First-principles data

compound & space group & system & method & lattice parameter a [Å] & unit cell dimension c [Å] & crystallographic density D$_x$ [g/cm3] & nearest-neighbor distance averaged over all atoms [Å] & shortest Al nearest-neighbour distance [Å] & longest center-to-vertex distance in the Al coordination polyhedron [Å] \\
\hline
GaAl$_3$N$_4$ & P$\bar{4}$m2 & -2.4% biaxial strain in the (110) plane & r2SCAN & 3.116 & 8.576 & 4.127 & 1.883 & 1.873 & 1.881 \\